r²SCAN+rVV10 gives tricarbonyl(trimethylenemethane)ruthenium adsorbed on a full inhibitor layer of benzotriazole (bound by benzotriazole + OH* → C6H4N3* + H2O; 2.1 per nm²) on amorphous SiO2 with 4.1 OH per nm² (1.45 nm² cell) (remark: one patch of a glass that a learned potential made; the slab has a lower form) a minimum H(molecule)–N(inhibitor) distance of 2.51 Å, a height of the precursor Ru atom above the topmost heavy atom of the undisturbed layer of -0.3 Å and a net Bader charge on the adsorbed molecule of -0.02 e.

binary-encounter-Bethe (BEB) theory on Hartree-Fock orbitals with an ωB97M-V threshold gives gaseous AlBrI2 (name: bromodiiodoaluminium) (remark: not checked against measurements) an electron-impact ionisation rate coefficient for Maxwellian electrons at kT = 2 eV of 6.3e-16 m³/s, an electron-impact ionisation rate coefficient for Maxwellian electrons at kT = 3 eV of 5.1e-15 m³/s, an electron-impact ionisation rate coefficient for Maxwellian electrons at kT = 5 eV of 3.1e-14 m³/s and an electron-impact ionisation rate coefficient for Maxwellian electrons at kT = 10 eV of 1.4e-13 m³/s.